With r2SCAN, we obtain for B substituting for Ga (site 1 of 3) in In4Ga3P6As in R3m (1 in 9) a substitutional energy of 2.17 eV.
With vdW-DF2, we obtain for a magnesium dopant on a titanium site (6-fold site) in CoTi2 in Fd-3m (1 out of 16) a substitutional energy of 0.76 eV.
With r2SCAN, we obtain for a manganese dopant on a titanium site in ordered Zr0.5Ti0.5TaSi4 in Pmm2 (1 out of 4) a substitutional energy of 1.91 eV.
Calculations on a gold dopant on a nickel site (6-fold site) in Ni5Pu in P6/mmm (1 out of 30) with SevenNet-l3i5 (machine-learned potential) yield a substitutional energy of 0.83 eV.
With PBEsol, we obtain for a phosphorus dopant on a nitrogen site in TaSrNO2 in P4mm (1 out of 6) a substitutional energy of 2.18 eV.
With r2SCAN+rVV10, we obtain for a zirconium dopant on a tin site in SnHf2SSe5 in P3m1 (1 out of 4) (remark: doubtful: it includes the strain energy of another functional's geometry) a substitutional energy of -2.75 eV.
With r2SCAN, we obtain for Ca substituting for Sn in L12 Pd3Sn in Pm-3m (1 in 8) a substitutional energy of -0.06 eV.
Calculations on Sc substituting for Zr in Zr3TiWSi3 in P-6c2 (1 in 12) with r2SCAN+SOC yield a substitutional energy of -0.01 eV.
Calculations on a vanadium dopant on a tungsten site in Rh6WMg in P4/mmm (1 out of 4) with PBEsol yield a substitutional energy of -0.10 eV.
Calculations on a palladium dopant on a gold site in AuPt3Hf4 in Pm (1 out of 4) with AM05 (remark: doubtful: it includes the strain energy of another functional's geometry) yield a substitutional energy of -0.41 eV.
With r2SCAN, we obtain for an antimony dopant on a sulfur site in metacinnabar (mercury sulfide) (1 out of 16) a substitutional energy of 1.51 eV.
Calculations on a cadmium dopant on a chromium site in C15 Cr2Ta (1 out of 16) with AM05 (remark: doubtful: it includes the strain energy of another functional's geometry) yield a substitutional energy of 2.21 eV.
Calculations on Ag substituting for Mo in TiNbMo2 in P4/mmm (1 in 16) with r2SCAN+rVV10 (remark: doubtful) yield a substitutional energy of 0.32 eV.
With PBEsol, we obtain for a zinc dopant on an aluminum site in Al8CuPt2Rh in P422 (1 out of 16) a substitutional energy of 0.55 eV.
Calculations on a gallium dopant on a zinc site (site 3 of 3) in ordered Mg0.25Zn0.75O in Cc (1 out of 12) with SG4 (remark: doubtful: it includes the strain energy of another functional's geometry) yield a substitutional energy of -0.27 eV.
With PBEsol, we obtain for a zinc dopant on a silicon site in Ni3Mn2Si in P6_3/mmc (1 out of 6) a substitutional energy of 1.73 eV.
Calculations on a phosphorus dopant on a sulfur site (site 2 of 6) in ScAs3S6 in P2_1/m (1 out of 24) with LDA (remark: doubtful: it includes the strain energy of another functional's geometry) yield a substitutional energy of 1.93 eV.
Calculations on Na substituting for Ca in CaAl2O4 in P21/m (1 in 4) with PET-OMat-S (machine-learned potential) yield a substitutional energy of 4.23 eV.
With PET-OMAD-S (machine-learned potential), we obtain for a copper dopant on a zinc site in ZnRh2Ta in I4/mmm (1 out of 8) a substitutional energy of 0.46 eV.
Calculations on a gold dopant on an yttrium site in Y2C3N6 in P-1 (1 out of 6) with vdW-DF2 (remark: doubtful: it includes the strain energy of another functional's geometry) yield a substitutional energy of 10.09 eV.
Calculations on a copper dopant on a silicon site in fluorite-type nickel disilicide (1 out of 32) with PBEsol yield a substitutional energy of -0.45 eV.
Calculations on a bismuth dopant on a titanium site in MAX-phase GaTi2N (1 out of 16) with HSE06 yield a substitutional energy of 5.82 eV.
Calculations on a tin dopant on an indium site (site 1 of 2) in ordered In0.5Al0.5P in Aem2 (1 out of 8) with PET-MAD-S 1.6 (machine-learned potential) yield a substitutional energy of 0.79 eV.
With PBEsol, we obtain for Pb substituting for In in AuIn in P63/mmc (1 in 16) (remark: doubtful) a substitutional energy of 0.36 eV.
With HSE06, we obtain for Nb substituting for Pt in PtTe in R-3m (1 in 14) (remark: doubtful: it includes the strain energy of another functional's geometry) a substitutional energy of 0.38 eV.
With r2SCAN+rVV10, we obtain for a bismuth dopant on a magnesium site in pyrite-type magnesium peroxide (1 out of 16) (remark: doubtful: it includes the strain energy of another functional's geometry) a substitutional energy of 5.37 eV.
With HSE06, we obtain for a germanium dopant on an arsenic site (site 1 of 2) in AsTeS2 in P1 (1 out of 8) (remark: doubtful: it includes the strain energy of another functional's geometry) a substitutional energy of 1.28 eV.
With PET-OMat-S+D3(BJ) (machine-learned potential), we obtain for As substituting for S in KHS in Cmcm (1 in 8) a substitutional energy of 2.90 eV.
Calculations on Sc substituting for W in triclinic CuWO4 in P-1 (1 in 4) with r2SCAN (remark: not the ground state) yield a substitutional energy of 1.61 eV.
Calculations on Ta substituting for Mo (site 3 of 3) in Mo3Rh5 in Amm2 (1 in 12) with vdW-DF2 (remark: doubtful: it includes the strain energy of another functional's geometry) yield a substitutional energy of -0.82 eV.
Calculations on Ga substituting for B (4-fold site) in KB3H8 in Cmcm (1 in 12) with LDA yield a substitutional energy of 1.37 eV.
With r2SCAN, we obtain for a bromine dopant on an oxygen site (site 3 of 8) in silica in P1 (1 out of 32) (remark: doubtful: it includes the strain energy of another functional's geometry) a substitutional energy of 5.50 eV.